Simulation summary

When an O atom (bonded to 2 In and 1 Ga; 3.83 Å from the defect) at an O vacancy (charge +2; the missing O was bonded to 1 In, 1 Ga and 2 Zn; nearest metals Ga at 2.0 Å, Zn at 2.1 Å, Zn at 2.5 Å, In at 2.7 Å and Ga at 3.5 Å) in amorphous In-Ga-Zn oxide (In:Ga:Zn = 1:3:2) is calculated with r²SCAN (remark: such values missed their lab check; a learned potential made the glass; includes a lasting rearrangement of the glass), the quadrupole coupling C_Q of ¹⁷O is 4.47 MHz and the field-gradient asymmetry η is 0.34.
When an O atom (of a hydroxyl; neighbours Ga at 1.99 Å (which has 5 O), Ga at 2.01 Å (6 O), In at 2.31 Å (6 O); H at 1.022 Å; 1.02 Å from the defect) at interstitial H (charge +1; as a hydroxyl; nearest metals Ga at 2.4 Å, Ga at 2.4 Å, Ga at 2.4 Å, In at 2.8 Å and In at 2.9 Å) in amorphous In-Ga oxide (In:Ga = 2:1) is calculated with HSE06 on r2SCAN geometries (remark: such values missed their lab check; a learned potential made the glass; the sign means little, as η is near 1), the quadrupole coupling C_Q of ¹⁷O is 2.96 MHz and the field-gradient asymmetry η is 0.97.
When an O atom (bonded to 4 In; 3.68 Å from the defect) at an O vacancy holding one H (charge +1; as H on metal; the missing O was bonded to 2 In and 1 Zn; nearest metals Zn at 1.8 Å, In at 2.1 Å, In at 2.6 Å, In at 3.7 Å and Zn at 3.8 Å) in amorphous In-Zn-O with In:Zn = 2:1 is calculated with HSE06 on r2SCAN geometries (remark: such values missed their lab check; a learned potential made the glass; includes a lasting rearrangement of the glass; the sign means little, as η is near 1), the quadrupole coupling C_Q of ¹⁷O is -2.12 MHz.
When an O atom (bonded to 3 In; 2.67 Å from the defect) at an O vacancy holding one H (charge -1; as H on metal; the missing O was bonded to 4 In; nearest metals In at 2.1 Å, In at 2.1 Å, In at 2.5 Å, In at 2.6 Å and In at 2.8 Å) in amorphous multicomponent oxide with In, Ga and Zn cations in a mole ratio of 3:1:1 is calculated with HSE06 on r2SCAN geometries (remark: such values missed their lab check; a learned potential made the glass; it may ionize in a larger cell; metals trap two of the electrons, and in HSE06 such forms are almost never as stable as charge +1), the quadrupole coupling C_Q of ¹⁷O is 4.84 MHz.
When an O atom (bonded to 2 In and 1 Ga; 3.29 Å from the defect) at an O vacancy (charge 0; the missing O was bonded to 3 In; nearest metals In at 1.5 Å, In at 2.3 Å, In at 2.8 Å, In at 3.8 Å and In at 3.9 Å) in amorphous In-Ga-Zn oxide (In:Ga:Zn = 4:1:1) is calculated with HSE06 on r2SCAN geometries (remark: such values missed their lab check; a learned potential made the glass; includes a lasting rearrangement of the glass), the quadrupole coupling C_Q of ¹⁷O is 5.88 MHz.
When an O atom (bonded to 1 In and 2 Ga; 3.16 Å from the defect) at an O vacancy (charge 0; the missing O was bonded to 1 Ga and 2 Zn; nearest metals Zn at 1.5 Å, Ga at 1.7 Å, Zn at 1.9 Å, Ga at 3.2 Å and In at 3.6 Å) in amorphous multicomponent oxide with In, Ga and Zn cations in a mole ratio of 1:4:1 is calculated with LAK on r2SCAN geometries (remark: such values missed their lab check; a learned potential made the glass; includes a lasting rearrangement of the glass), the quadrupole coupling C_Q of ¹⁷O is 5.66 MHz.
When an O atom (bonded to 2 In and 1 Ga at 1.92 to 2.11 Å) in amorphous In-Ga-Zn oxide (In:Ga:Zn = 2:1:3) (defect-free, quenched sample 7) is calculated with HSE06 on r2SCAN geometries (remark: such values missed their lab check; a learned potential made the glass), the quadrupole coupling C_Q of ¹⁷O is 6.33 MHz.
We ran LAK on r2SCAN geometries on an O atom (neighbours Ga at 1.84 Å (which has 4 O), In at 2.11 Å (3 O), In at 2.13 Å (5 O); 1.97 Å from the defect) at an O vacancy with one H 3.4 Å away (charge -1; as H on metal; the missing O was bonded to 3 In and 1 Ga; the metals nearest to the vacant site are In at 1.5 Å, In at 2.0 Å, Ga at 2.2 Å, In at 3.3 Å and Ga at 3.6 Å) in amorphous In-Ga-O with In:Ga = 1:1 (remark: such values missed their lab check; a learned potential made the glass; metals trap two of the electrons, and in HSE06 such forms are almost never as stable as charge +1) and found that its quadrupole coupling C_Q of ¹⁷O is 4.54 MHz and its field-gradient asymmetry η is 0.17.
We ran r²SCAN on an O atom (bonded to 1 In, 1 Ga and 1 Zn; 2.71 Å from the defect) at an O vacancy (charge 0; the missing O was bonded to 1 In, 2 Ga and 1 Zn; nearest metals In at 1.6 Å, Ga at 1.6 Å, Ga at 2.7 Å, Zn at 3.1 Å and Ga at 3.2 Å) in amorphous multicomponent oxide with In, Ga and Zn cations in a mole ratio of 3:2:1 (remark: such values missed their lab check; a learned potential made the glass; the structure isn't a minimum in HSE06) and found that its quadrupole coupling C_Q of ¹⁷O is 5.76 MHz and its field-gradient asymmetry η is 0.24.
When an O atom (bonded to 1 In and 2 Ga; 2.97 Å from the defect) at an O vacancy holding two H (charge 0; as two H on metals; the missing O was bonded to 2 In and 1 Ga; nearest metals Ga at 1.9 Å, Ga at 2.7 Å, In at 2.9 Å, Ga at 3.2 Å and In at 3.3 Å) in amorphous In-Ga-O with In:Ga = 1:2 is calculated with HSE06 on r2SCAN geometries (remark: such values missed their lab check; a learned potential made the glass), the quadrupole coupling C_Q of ¹⁷O is 4.30 MHz.
We ran HSE06 on r2SCAN geometries on an O atom (bonded to 2 In and 1 Ga; 2.83 Å from the defect) at an O vacancy holding one H (charge -1; as H on metal; the missing O was bonded to 1 In and 2 Ga; nearest metals Ga at 1.7 Å, Ga at 2.1 Å, Ga at 2.5 Å, In at 3.2 Å and In at 3.4 Å) in amorphous multicomponent oxide with In, Ga and Zn cations in a mole ratio of 1:2:1 (remark: such values missed their lab check; a learned potential made the glass; metals trap two of the electrons, and in HSE06 such forms are almost never as stable as charge +1; includes a lasting rearrangement of the glass) and found that its quadrupole coupling C_Q of ¹⁷O is 5.90 MHz.
When an O atom (bonded to 1 In and 3 Zn; to 1 In and 2 Zn without the defect; 3.61 Å from the defect) at an O vacancy with two H 4.1 and 4.2 Å away (charge 0; as two H on metals; the missing O was bonded to 4 In; the metals nearest to the vacant site are In at 2.3 Å, In at 2.6 Å, In at 2.6 Å, In at 2.8 Å and Zn at 3.0 Å) in amorphous In-Zn-O with In:Zn = 1:2 is calculated with r²SCAN (remark: such values missed their lab check; a learned potential made the glass), the quadrupole coupling C_Q of ¹⁷O is -1.29 MHz and the field-gradient asymmetry η is 0.79.
When an O atom (bonded to 3 In and 1 Zn; 2.91 Å from the defect) at an O vacancy holding one H (charge -1; as H on metal; the missing O was bonded to 3 In; nearest metals In at 1.7 Å, In at 2.0 Å, In at 2.3 Å, In at 2.9 Å and Zn at 3.4 Å) in amorphous In-Zn-O with In:Zn = 5:1 is calculated with HSE06 on r2SCAN geometries (remark: such values missed their lab check; a learned potential made the glass; the structure isn't a minimum in HSE06; it may ionize in a larger cell; metals trap two of the electrons, and in HSE06 such forms are almost never as stable as charge +1), the quadrupole coupling C_Q of ¹⁷O is 3.01 MHz.
We ran HSE06 on r2SCAN geometries on an O atom (bonded to 3 In and 2 Zn at 2.06 to 2.31 Å) in amorphous In-Zn oxide (In:Zn = 1:1) (defect-free, quenched sample 6) (remark: such values missed their lab check; a learned potential made the glass) and found that its quadrupole coupling C_Q of ¹⁷O is -0.64 MHz.
We ran LAK on r2SCAN geometries on an O atom (bonded to 3 Ga; 2.95 Å from the defect) at interstitial H (charge -1; as H on metal; nearest metals Ga at 1.5 Å, Zn at 2.4 Å, Ga at 2.5 Å, Ga at 2.9 Å and Ga at 3.3 Å) in amorphous Ga-Zn-O with Ga:Zn = 2:1 (remark: such values missed their lab check; a learned potential made the glass; usually not the lowest form at this charge) and found that its quadrupole coupling C_Q of ¹⁷O is 3.99 MHz.
When an O atom (bonded to 1 Ga and 3 Zn; 3.01 Å from the defect) at an O vacancy with one H 3.4 Å away (charge -1; as H on metal; the missing O was bonded to 1 Ga and 3 Zn; the metals nearest to the vacant site are Zn at 1.5 Å, Ga at 1.6 Å, Zn at 2.8 Å, Zn at 3.3 Å and Zn at 3.4 Å) in amorphous In-Ga-Zn oxide (In:Ga:Zn = 1:1:2) is calculated with LAK on r2SCAN geometries (remark: such values missed their lab check; a learned potential made the glass; metals trap two of the electrons, and in HSE06 such forms are almost never as stable as charge +1), the quadrupole coupling C_Q of ¹⁷O is 2.30 MHz.
We ran LAK on r2SCAN geometries on an O atom (bonded to 2 In and 1 Ga; to 3 In without the defect; 2.73 Å from the defect) at an O vacancy with one H 4.4 Å away (charge -1; as H on metal; the missing O was bonded to 3 In; the metals nearest to the vacant site are In at 1.5 Å, In at 2.2 Å, Ga at 2.5 Å, In at 2.7 Å and In at 3.5 Å) in amorphous multicomponent oxide with In, Ga and Zn cations in a mole ratio of 3:1:2 (remark: such values missed their lab check; a learned potential made the glass; it may ionize in a larger cell; metals trap two of the electrons, and in HSE06 such forms are almost never as stable as charge +1; includes a lasting rearrangement of the glass) and found that its quadrupole coupling C_Q of ¹⁷O is 3.99 MHz.
We ran HSE06 on r2SCAN geometries on an O atom (bonded to 1 In and 3 Zn; 3.72 Å from the defect) at interstitial H (charge -1; as a hydroxyl; nearest metals Zn at 2.3 Å, Zn at 2.4 Å, Zn at 2.5 Å, Zn at 2.5 Å and Zn at 2.5 Å) in amorphous In-Zn-O with In:Zn = 1:3 (remark: such values missed their lab check; a learned potential made the glass; it may ionize in a larger cell; metals trap two of the electrons, and in HSE06 such forms are almost never as stable as charge +1) and found that its quadrupole coupling C_Q of ¹⁷O is 2.84 MHz.
When an O atom (bonded to 3 In and 1 Zn; 2.49 Å from the defect) at an O vacancy (charge +2; the missing O was bonded to 3 In; nearest metals In at 2.3 Å, In at 2.4 Å, In at 2.5 Å, Zn at 3.2 Å and In at 3.4 Å) in amorphous In-Ga-Zn oxide (In:Ga:Zn = 2:1:2) is calculated with r²SCAN (remark: such values missed their lab check; a learned potential made the glass; includes a lasting rearrangement of the glass), the quadrupole coupling C_Q of ¹⁷O is 2.26 MHz and the field-gradient asymmetry η is 0.30.
We ran r²SCAN on an O atom (bonded to 3 Ga; 2.87 Å from the defect) at an O vacancy holding two H (charge 0; as two H on metals; the missing O was bonded to 3 Ga; nearest metals Ga at 1.7 Å, Ga at 2.1 Å, Ga at 2.9 Å, Ga at 3.2 Å and Ga at 3.5 Å) in amorphous-phase Ga2O3 (remark: such values missed their lab check; a learned potential made the glass) and found that its quadrupole coupling C_Q of ¹⁷O is 6.38 MHz and its field-gradient asymmetry η is 0.15.
When an O atom (bonded to 4 In at 2.08 to 2.22 Å) in amorphous In-Ga-Zn oxide (In:Ga:Zn = 10:1:1) (defect-free, quenched sample 5) is calculated with HSE06 on r2SCAN geometries (remark: such values missed their lab check; a learned potential made the glass), the quadrupole coupling C_Q of ¹⁷O is -1.87 MHz.
We ran r²SCAN on an O atom (neighbours Ga at 1.85 Å (which has 5 O), Ga at 1.86 Å (3 O), Ga at 1.88 Å (5 O); 2.91 Å from the defect) at interstitial H (charge -1; as H on metal; nearest metals Ga at 1.5 Å, Ga at 2.2 Å, Ga at 2.6 Å, Ga at 3.2 Å and Ga at 3.3 Å) in amorphous In-Ga-O with In:Ga = 1:5 (remark: such values missed their lab check; a learned potential made the glass; usually not the lowest form at this charge) and found that its quadrupole coupling C_Q of ¹⁷O is 5.27 MHz and its field-gradient asymmetry η is 0.11.
We ran HSE06 on r2SCAN geometries on an O atom (bonded to 2 In and 1 Ga; 3.00 Å from the defect) at an O vacancy holding two H (charge 0; as two H on metals; the missing O was bonded to 2 In and 2 Ga; nearest metals Ga at 2.2 Å, In at 2.3 Å, In at 2.4 Å, Ga at 2.5 Å and In at 3.4 Å) in amorphous multicomponent oxide with In, Ga and Zn cations in a mole ratio of 2:3:1 (remark: such values missed their lab check; a learned potential made the glass) and found that its quadrupole coupling C_Q of ¹⁷O is 6.62 MHz.
When an O atom (bonded to 1 In, 2 Ga and 1 Zn; 2.90 Å from the defect) at interstitial H (charge +1; as a hydroxyl; nearest metals Ga at 2.3 Å, Zn at 2.4 Å, Zn at 2.5 Å, Zn at 2.5 Å and Ga at 2.9 Å) in underdense amorphous InGaZnO4 of density 5.53 g/cm³ is calculated with LAK on r2SCAN geometries (remark: such values missed their lab check; a learned potential made the glass), the quadrupole coupling C_Q of ¹⁷O is -2.16 MHz.
We ran LAK on r2SCAN geometries on an O atom (bonded to 2 Ga and 1 Zn; 3.29 Å from the defect) at an O vacancy (charge 0; the missing O was bonded to 1 Ga and 3 Zn; nearest metals Zn at 1.4 Å, Ga at 1.7 Å, Zn at 2.5 Å, Zn at 2.7 Å and Zn at 2.8 Å) in amorphous Ga-Zn-O with Ga:Zn = 1:2 (remark: such values missed their lab check; a learned potential made the glass) and found that its quadrupole coupling C_Q of ¹⁷O is 4.11 MHz.
We ran LAK on r2SCAN geometries on an O atom (bonded to 4 Zn; 2.96 Å from the defect) at interstitial H (charge +1; as a hydroxyl; nearest metals Zn at 2.3 Å, Ga at 2.4 Å, Zn at 2.5 Å, Ga at 2.6 Å and Zn at 3.1 Å) in amorphous multicomponent oxide with In, Ga and Zn cations in a mole ratio of 1:1:4 (remark: such values missed their lab check; a learned potential made the glass; includes a lasting rearrangement of the glass) and found that its quadrupole coupling C_Q of ¹⁷O is 2.14 MHz.
When an O atom (bonded to 3 Ga; 3.43 Å from the defect) at interstitial H (charge -1; as a hydroxyl; nearest metals Zn at 2.5 Å, Ga at 2.5 Å, Ga at 2.5 Å, Ga at 2.6 Å and Ga at 2.8 Å) in amorphous Ga-Zn-O with Ga:Zn = 5:1 is calculated with HSE06 on r2SCAN geometries (remark: such values missed their lab check; a learned potential made the glass; metals trap two of the electrons; includes a lasting rearrangement of the glass), the quadrupole coupling C_Q of ¹⁷O is 4.88 MHz.
We ran LAK on r2SCAN geometries on an O atom (bonded to 1 Ga and 2 Zn; 2.88 Å from the defect) at an O vacancy holding two H (charge 0; as two H on metals; the missing O was bonded to 4 Zn; nearest metals Zn at 1.6 Å, Zn at 2.1 Å, Zn at 2.1 Å, Zn at 2.7 Å and Zn at 3.5 Å) in amorphous Ga-Zn oxide (Ga:Zn = 1:5) (remark: such values missed their lab check; a learned potential made the glass; includes a lasting rearrangement of the glass) and found that its quadrupole coupling C_Q of ¹⁷O is 4.50 MHz.
When an O atom (bonded to 1 In and 2 Ga; to 1 In, 2 Ga and 1 Zn without the defect; 2.93 Å from the defect) at an O vacancy with one H 4.2 Å away (charge -1; as H on metal; the missing O was bonded to 1 Ga and 3 Zn; the metals nearest to the vacant site are Zn at 1.4 Å, Zn at 1.4 Å, Zn at 1.6 Å, Zn at 3.4 Å and Zn at 3.4 Å) in amorphous In-Ga-Zn oxide (In:Ga:Zn = 1:3:6) is calculated with LAK on r2SCAN geometries (remark: such values missed their lab check; a learned potential made the glass; metals trap two of the electrons, and in HSE06 such forms are almost never as stable as charge +1), the quadrupole coupling C_Q of ¹⁷O is 3.55 MHz.
We ran r²SCAN on an O atom (bonded to 2 In, 1 Ga and 1 Zn; 3.27 Å from the defect) at interstitial H (charge -1; as H on metal; nearest metals In at 1.8 Å, In at 2.7 Å, Zn at 2.8 Å, Zn at 2.9 Å and Zn at 3.5 Å) in amorphous multicomponent oxide with In, Ga and Zn cations in a mole ratio of 2:1:1 (remark: such values missed their lab check; a learned potential made the glass; usually not the lowest form at this charge) and found that its quadrupole coupling C_Q of ¹⁷O is 1.29 MHz and its field-gradient asymmetry η is 0.24.
When an O atom (bonded to 2 Ga and 1 Zn; 3.32 Å from the defect) at interstitial H (charge +1; as a hydroxyl; nearest metals Ga at 2.4 Å, Ga at 2.5 Å, Zn at 2.8 Å, Zn at 2.8 Å and Ga at 3.0 Å) in amorphous Ga-Zn-O with Ga:Zn = 1:1 is calculated with LAK on r2SCAN geometries (remark: such values missed their lab check; a learned potential made the glass), the quadrupole coupling C_Q of ¹⁷O is 5.39 MHz.
When an O atom (bonded to 1 In and 3 Zn; 2.97 Å from the defect) at an O vacancy holding one H (charge +1; as H on metal; the missing O was bonded to 2 In and 2 Zn; nearest metals Zn at 1.8 Å, In at 2.2 Å, In at 2.2 Å, Zn at 2.9 Å and Zn at 3.5 Å) in amorphous In-Ga-Zn oxide (In:Ga:Zn = 5:1:3) is calculated with LAK on r2SCAN geometries (remark: such values missed their lab check; a learned potential made the glass), the quadrupole coupling C_Q of ¹⁷O is 3.25 MHz.